First-principles data

Formula; Symmetry; System; Method; Lowest Γ-point phonon frequency excluding acoustic modes (imaginary reported as negative) [cm⁻¹]
As2S2Se; R-3m, no. 166; at the lattice parameters of Sb2S2Se; DFT (LDA); -116.3